First-principles data

Within r²SCAN, Sr₄MnFeN₄ in Cm is found to have a mass per unit volume of 4.71 g/cm3, a signed distance to the hull of all other phases (positive above) of 40 meV/atom and a cohesive energy Ec of 4.19 eV per atom.
Within r2SCAN+rVV10, BaSrI₃ in Cmc2₁ is found to have a mass per unit volume of 4.74 g/cm3 and a cohesive energy Ec of 3.51 eV per atom.
V₄Os₂BeGe in Pm was studied in r²SCAN, where its mass per unit volume equals 10.82 g/cm3, its cohesive energy Ec equals 5.67 eV per atom and its density of states at the Fermi level equals 0.53 per eV per atom.
Within r²SCAN, LiRuMoO₆ in R3 is found to have a mass per unit volume of 5.05 g/cm3 and a cohesive energy Ec of 5.08 eV per atom.